Computed values

Crystal; Symmetry; System; Method; γ_avg [J/m2]; Mean tensile surface stress averaged over in-plane directions [N/m]
HfFeSi2; Immm; (001) surface, ending in Si over Si and 4 Fe and, on the other side, ending in Hf over 2 Si; r²SCAN; 1.93; 2.0
MnMoNb6; I4/mmm; (101) face, terminated by a half-occupied layer of Nb over Mn and, on the other side, terminated by a half-occupied layer of Nb over Nb, Nb and Mo; r²SCAN; 2.53; 2.1
CLa2Si2W2; C2/m; (100) face, terminated by La over C and, on the other side, terminated by Si over W; r²SCAN; 1.93; 0.6
pyrochlore Nd2O7Pt2; -; (331) face, terminated by O over O and Nd3PtO4 and, on the other side, terminated by 2 O over O; r²SCAN; 1.52; 1.2
ordered ScTe0.5S0.5; R3m; (0001) face, terminated by a half-occupied layer of Te over Sc; r²SCAN; 0.98; 0.5
Ga4IrLa2Pd3; P-4m2; (001) face, terminated by La over Ga and, on the other side, terminated by Pd over 2 Ga; r²SCAN; 1.35; 0.7
HfFe4Al8; I4/mmm; (101) surface, ending in HfFe2Al2 over Al and, on the other side, ending in Al over Al and Fe2Al2; r²SCAN; 1.99; 0.8
ScAg2In; Fm-3m; (111) surface, ending in Ag over In and, on the other side, ending in Sc over Ag; r²SCAN; 1.28; 1.0